First-principles data

At the DFT (PBEsol) level, a neutral missing Ge atom (next to 3 Si and 1 Sn) in Sn₂Si₂CGe₃ (Cmm2, no. 35) (supercell of 32 atoms) shows an average DOS within approximately ±0.4 eV of the Fermi level of 0.225 states/eV per atom.
At the OFR2 level, Ba₄GaGe₇ (P6̄m2, no. 187) shows an average DOS within approximately ±0.4 eV of the Fermi level of 0.543 states/eV per atom.
At the r2SCAN+rVV10 level, a neutral N vacancy (site 2 of 6) in Cr3HfTi2N6 (P3m1) (48-atom cell) shows an average DOS within approximately ±0.4 eV of the Fermi level of 0.308 states/eV per atom, a spin polarization near E_F of 1.77 %, a M_tot per cell of 30.98 μB and a largest atomic spin magnetic moment of 2.555 μB.
At the r2SCAN meta-GGA level, Pd substituting for Cu in CuAuSn (I4/mmm) (1 in 10) shows an average DOS within approximately ±0.4 eV of the Fermi level of 0.300 states/eV per atom.
According to r2SCAN meta-GGA, a substitutional Nb impurity at the Zr site in ZrTiMo₂C₄ (P1̄, no. 2) (1-in-4 replacement) has an average DOS within approximately ±0.4 eV of the Fermi level of 0.308 states/eV per atom.
According to HSE06 hybrid DFT, neutral antisite Ta on the W sublattice (8-fold site) in TaW₂Mo (P4mm, no. 99) (supercell of 32 atoms) has an average DOS within approximately ±0.4 eV of the Fermi level of 0.364 states/eV per atom.
According to DFT (PBEsol), Ba₄ZrTa₃O₁₂ (R3̄m, no. 166) has an average DOS within approximately ±0.4 eV of the Fermi level of 0.170 states/eV per atom and a maximum zone-centre phonon frequency ω_max of the modelled cell of 771.5 1/cm.
According to HSE06 hybrid DFT, Zr₃RuRh₂ (P4/mmm, no. 123) has an average DOS within approximately ±0.4 eV of the Fermi level of 0.618 states/eV per atom.
At the vdW-DF level, a neutral missing Zr atom (site 1 of 2) in Zr₃MoRu₂Si₃ (Cm, no. 8) (supercell of 27 atoms) shows an average DOS within approximately ±0.4 eV of the Fermi level of 0.582 states/eV per atom.
At the r2SCAN meta-GGA level, ScAu₂Zn (Fm3̄m, no. 225) shows an average DOS within approximately ±0.4 eV of the Fermi level of 0.449 states/eV per atom.
At the r2SCAN+rVV10+SOC level, a substitutional Sn impurity at the Bi site in BaPd₄Bi₂ (P4₂/mnm, no. 136) (1-in-8 replacement) shows an average DOS within approximately ±0.4 eV of the Fermi level of 0.537 states/eV per atom.
At the DFT-LDA level, a neutral Ca self-interstitial in CaSc₂In₉ (P4/mmm, no. 123) (supercell of 24 atoms) shows an average DOS within approximately ±0.4 eV of the Fermi level of 0.473 states/eV per atom.
At the HISS level, a substitutional Al impurity at the Co site in ScFeCo₂C (P4/mmm, no. 123) (1-in-12 replacement) shows an average DOS within approximately ±0.4 eV of the Fermi level of 0.150 states/eV per atom, a spin polarization near E_F of -15.16 %, a M_tot per cell of 29.32 μB and a largest atomic spin magnetic moment of 2.553 μB.
At the optB88-vdW level, a neutral Ti self-interstitial in Ti₃AgS₆ (P3̄1c, no. 163) (supercell of 40 atoms) shows an average DOS within approximately ±0.4 eV of the Fermi level of 0.601 states/eV per atom.
At the HSE06 hybrid DFT level, a neutral missing La atom in Mg₆La₂Si₃ (P31m, no. 157) (supercell of 66 atoms) shows an average DOS within approximately ±0.4 eV of the Fermi level of 0.227 states/eV per atom.
According to optPBE-vdW, a neutral missing S atom (site 2 of 2) in Y₈As₃PS₄ (R3̄m, no. 166) (supercell of 32 atoms) has an average DOS within approximately ±0.4 eV of the Fermi level of 0.353 states/eV per atom.
According to r2SCAN meta-GGA, a substitutional Al impurity at the As site (4-fold site) in YCuAs₂ (C2/m, no. 12) (1-in-16 replacement) (remark: doubtful: the cells may differ in a second way, such as a distortion that only some of them made, so their differences needn't come from the stated change) has an average DOS within approximately ±0.4 eV of the Fermi level of 0.260 states/eV per atom.
At the mBEEF level, a neutral Y vacancy in YZrN2 (P4/mmm) (32-atom cell) shows an average DOS within approximately ±0.4 eV of the Fermi level of 0.173 states/eV per atom.
According to DFT (PBEsol), a substitutional As impurity at the Ge site in Ca₃PdAl₃Ge₂ (P31m, no. 157) (1-in-6 replacement) has an average DOS within approximately ±0.4 eV of the Fermi level of 0.316 states/eV per atom.
According to HSE06 hybrid DFT, tetragonal yttrium dicarbide (I4/mmm, no. 139) has an average DOS within approximately ±0.4 eV of the Fermi level of 0.219 states/eV per atom.
At the HSE06 hybrid DFT level, neutral antisite Pd on the Ge sublattice (site 2 of 3) in Y₂Pd₃RhGe₄ (P4̄m2, no. 115) (supercell of 40 atoms) shows an average DOS within approximately ±0.4 eV of the Fermi level of 0.389 states/eV per atom.
At the SOGGA level, a substitutional P impurity at the S site (site 3 of 3) in Sc₂Ge₃S₃Te₃ (R3m, no. 160) (11.1% P doping) shows an average DOS within approximately ±0.4 eV of the Fermi level of 0.268 states/eV per atom.
According to DFT (PBEsol), neutral antisite Ti on the Ta sublattice in TiTaCo₂Al₄ (P4mm, no. 99) (supercell of 32 atoms) has an average DOS within approximately ±0.4 eV of the Fermi level of 0.710 states/eV per atom.
At the rVV10 level, neutral antisite S on the Mo sublattice (site 1 of 2) in WMo₂SnS₈ (P3m1, no. 156) (supercell of 36 atoms) shows an average DOS within approximately ±0.4 eV of the Fermi level of 0.161 states/eV per atom.